First-principles data

r²SCAN + SOC predicts that Sc3Fe7Cu2 (R-3m) has a spin magnetisation of 1.00 T.
r²SCAN + SOC gives cubic TiTaFe4 (F-43m, No. 216) a spin magnetisation of 1.05 T.
r²SCAN + SOC gives cubic V6PdAs (Pm-3, No. 200) a spin magnetisation of 0.31 T.
r²SCAN + SOC predicts that La2Co2Te (P63/mmc) has a spin magnetisation of 0.20 T.